Formula & System & Functional & Remark & Ru–C distance in the transition state, breaking bond [angstrom] & Magnitude of the imaginary frequency at the transition state in the rigid-slab approximation [cm-1] & q$_{Bader}$(ads) at the TS [e] & ΔZPE‡ (forward) [eV] \\
\hline
the reaction Ru(tmm)(CO)3* → Ru(tmm)(CO)2* + CO* on Ru(0001) & tmm: trimethylenemethane & rev-vdW-DF2 & the saddle is mainly another motion than the bond's breaking & 2.22 & 83 & -0.94 & 0.03 \\